Simulation summary

LiPd2Ni9 (space group P-3m1), on the lattice of LiPd2Cu9 | PET-OMat-S (machine-learned potential) (remark: without LO-TO splitting) | highest zone-center phonon 392 cm-1
Mo2Pt2Se7Te (space group No. 156) | GFN1-xTB (tight binding) (remark: without LO-TO splitting) | highest zone-center phonon 231 cm-1
CaPd2Pt2Ag (space group No. 44) | r2SCAN (remark: without LO-TO splitting) | highest zone-center phonon 273 cm-1
ScSbSe (space group No. 139), on the lattice of ScAsSe | SOGGA11 (remark: without LO-TO splitting) | highest zone-center phonon 263 cm-1
Mg2EuAs2 (space group No. 164), -1.5% biaxial strain in the (0001) plane, other dimensions held | HSE06 (remark: without LO-TO splitting) | highest zone-center phonon 286 cm-1
YSi (space group Cmcm), on the lattice of LuSi | r2SCAN (remark: without LO-TO splitting) | highest zone-center phonon 391 cm-1
vulcanite copper(II) telluride, +4.5% biaxial strain in the (001) plane | rVV10 (remark: without LO-TO splitting) | highest zone-center phonon 166 cm-1
Hf2GaBi3 (space group P-4m2), -4.5% biaxial strain in the (001) plane, other dimensions held | r2SCAN (remark: without LO-TO splitting) | highest zone-center phonon 213 cm-1
CaMn2As2 (space group P-3m1), +1% biaxial strain in the (0001) plane | SevenNet-l3i5 (machine-learned potential) (remark: not the ground state; without LO-TO splitting) | highest zone-center phonon 236 cm-1
hexagonal perovskite Ba5Ta4O15, +1.6% uniaxial strain along [1-100] | r2SCAN (remark: without LO-TO splitting) | highest zone-center phonon 859 cm-1
ScAg3As2O8 (space group No. 12), at 2 GPa | HSE06 (remark: without LO-TO splitting) | highest zone-center phonon 886 cm-1
Pb2P2Te5 (space group No. 164) | LDA (remark: without LO-TO splitting) | highest zone-center phonon 257 cm-1